Calculated properties

Co2Zn2SnGe (Cm, monoclinic), periodic 2/2 multilayer; vdW-DF; calculated VBM–CBM gap: 0.00 eV
LaVN2 (P4/mmm); optB88-vdW (remark: doubtful: it includes the strain energy of another functional's geometry); ΔH_f: -1.39 eV per atom